Computed values

Task: estimate the EAM (force field) result for Ta4NiCo in I422 (+0.5% uniaxial strain along [001]).
Answer: lowest ω_opt(Γ) (< 0 if imaginary) 70.82 1/cm

Q: What does hybrid DFT (HSE06) give for Sc2RuIn in P4/mmm (under 1 GPa pressure)?
A: The lowest ω_opt(Γ) (< 0 if imaginary) is 119.6 1/cm.

Task: estimate the DFT (LDA) result for SrSnSSe in Pmm2.
Answer: lowest ω_opt(Γ) (< 0 if imaginary) 41.76 1/cm

Q: What does PET-OMat-S (machine-learned potential) give for La2AgCuSi2 in P-6m2?
A: The lowest ω_opt(Γ) (< 0 if imaginary) is 54.36 1/cm.

Q: What does DFT (r2SCAN) give for Ga2SbB2P5 in Cm (in the Ga2AlB2P5 lattice)?
A: The lowest ω_opt(Γ) (< 0 if imaginary) is 50.67 1/cm.

Q: What does optB86b-vdW give for Nb2WMo in Fm-3m?
A: The lowest ω_opt(Γ) (< 0 if imaginary) is 177.6 1/cm.

Q: What does vdW-DF-C09 give for MgAu5As in P4/mmm?
A: The lowest ω_opt(Γ) (< 0 if imaginary) is 56.12 1/cm.

Task: estimate the vdW-DF2 result for CaGeI4 in C2/m.
Answer: lowest ω_opt(Γ) (< 0 if imaginary) -26.73 1/cm